Computed values

[ωB97M-V without VV10//ωB97X-D3(BJ)] gaseous ZnCl(NiPr2), name: chloro(diisopropylamido)zinc (remark: not checked against measurements): orientationally averaged static electronic polarizability = 18.1 Å³
[ωB97M-V without VV10//ωB97X-D3(BJ)] gaseous InH2(NMe3), name: dihydrido(trimethylamine)indium (remark: not checked against measurements): orientationally averaged static electronic polarizability = 14.9 Å³
[ωB97M-V without VV10//ωB97X-D3(BJ)] gaseous ZnEt(NEt2), name: (diethylamido)(ethyl)zinc (remark: not checked against measurements): orientationally averaged static electronic polarizability = 16.7 Å³
[ωB97M-V without VV10//ωB97X-D3(BJ)] gaseous MoCl5(AsH3), name: (arsine)pentachloromolybdenum (remark: not checked against measurements): orientationally averaged static electronic polarizability = 23.5 Å³